Computed values

We ran r²SCAN-D4//PBE0-D3(BJ) on the gas-phase reaction Al(iPr-amd)(C2H5)2 → Al(CH3CH(CH3)NC(CH3)NCHCH3)(C2H5)2 + CH3 (iPr-amd: N,N'-diisopropylacetamidinate) (remark: not checked against measurements) and found that its reaction enthalpy at 298 K is 280.7 kJ mol⁻¹.